At the BEEF-vdW level, MgAg₃(0001) (space group P6₃/mmc) (4.7-Å-thick slab) (remark: doubtful: it includes the strain energy of another functional's geometry) shows a surface energy of 0.72 J m-2.
According to BEEF-vdW, Se_O (site 2 of 5) in Y₃WO₇ (space group C222₁) (on 1 of 28 sublattice sites) (remark: doubtful: it includes the strain energy of another functional's geometry) has an energy of substitution of 5.72 eV.
At the DFT-HSE06 level, MnFeB₃ (space group Cmcm) shows a total magnetic moment per atom of 1.06 μ_B/atom.
According to v2-sregTM, Sn_In in La₂Ag₄InGa₃ (space group P-4m2) (on 1 of 4 sublattice sites) has a mean density of states in a window of roughly ±0.4 eV centred on E_F of 0.592 states/eV per atom.
According to DFT-PBEsol, Ni_Fe in L12 Fe₃Pt (on 1 of 24 sublattice sites) (remark: doubtful) has a cell spin magnetic moment of 63.27 μB.
At the r2SCAN+D4 level, In₂Al₃P₂As₃(100) (space group Imm2) (8.1-Å-thick slab) shows a conduction band minimum below the vacuum level of 4.02 eV.
At the DFT-PBEsol level, RbEuS₂O₈ (space group C2/c) shows a highest spin moment of any atom of 6.116 μB.
At the DFT-PBEsol level, Ga₄NPAs₂ (space group I-42m) shows a heat of formation of -0.28 eV atom⁻¹.
According to DFT-r2SCAN, N_C (next to 6 Ta) in TaNbC₂ (space group R-3m) (N doping level: 25%) has a mean density of states in a window of roughly ±0.4 eV centred on E_F of 0.313 states/eV per atom.
According to DFT-HSE06, Ta₂WMoC₄(11-20) (space group P3m1) (5.9-Å-thick slab) has a mean density of states in a window of roughly ±0.2 eV centred on E_F of 0.429 states/eV per atom.
At the DFT-HSE06 level, PdBiAs(001) (space group P2₁3) (6.3-Å-thick slab) shows a work function φ of 4.44 eV.
According to DFT-HSE06, Li substituting for Cu in Pt4Cu2Al9 (space group P-1) (1 in 4) has an energy of substitution of 0.57 eV.
At the DFT-r2SCAN level, W_Sc in ScHfSb (space group P4/nmm) (on 1 of 8 sublattice sites) shows an a-axis lattice constant of 4.211 Å, a c-axis lattice parameter of 7.680 Å, a ⟨d_NN⟩ (dopant site, 5-fold coordination) of 2.913 Å and a relative variation of the volume per atom of -0.614 %.
According to DFT-r2SCAN, neutral V_Ni (site 2 of 5) in WNi₁₄Ga (space group P4/mmm) (supercell size: 32 atoms) has a mean density of states in a window of roughly ±0.4 eV centred on E_F of 0.911 states/eV per atom, a spin polarisation of the electronic states near the Fermi level of -59.10 %, a cell spin magnetic moment of 11.98 μB and a highest spin moment of any atom of 0.973 μB.
According to DFT-r2SCAN, Sn_V in VW₂B₂ (space group P4/mbm) (on 1 of 6 sublattice sites) has a mean density of states in a window of roughly ±0.4 eV centred on E_F of 0.402 states/eV per atom.
According to WC, HfSnSe₂Te₂(100) (space group C2/m) (6.2-Å-thick slab) has a mean density of states in a window of roughly ±0.2 eV centred on E_F of 0.304 states/eV per atom.
At the DFT-r2SCAN level, the (100) surface of SrSnS2 (space group P21/m) (8.4 Å film) shows a computed energy band gap of 1.58 eV.
At the DFT-r2SCAN level, S_P (next to 1 Al and 3 Ga) in Ga₂Al₃N₃P₂ (space group R3m) (on 1 of 8 sublattice sites) shows an a-axis lattice constant of 3.397 Å, a c-axis lattice parameter of 42.60 Å, a ⟨d_NN⟩ (dopant site, 4-fold coordination) of 2.322 Å and a relative variation of the volume per atom of -0.145 %.
According to LAK, Sc₆TeSe (space group Amm2) has a computed energy band gap of 0.00 eV.
At the DFT-r2SCAN level, Ti₂TaGe₆(001) (space group C222) (6.7-Å-thick slab) shows a mean NN distance of 2.664 Å, a distance between the top and bottom atomic planes of the slab of 4.730 Å and a minimum atomic pair distance r_min of 2.586 Å.
According to r2SCAN+SOC, BaSr₂Cu(11-20) (space group R-3m) (6.5-Å-thick slab) has a mean density of states in a window of roughly ±0.2 eV centred on E_F of 1.408 states/eV per atom.
According to DFT-HSE06, Mg₃Y₃PtPd₂(10-10) (space group P-62m) (6.3-Å-thick slab) has a work function φ of 3.10 eV.
At the vdW-DF3-opt1 level, the (001) surface of AgInBi (space group Immm) (5.9 Å film) shows a work function φ of 4.40 eV.
According to DFT-HSE06, Pt₅Zn₄Ga(110) (space group P4/mmm) (8.0-Å-thick slab) (remark: doubtful: it includes the strain energy of another functional's geometry) has a surface energy of 1.59 J m-2.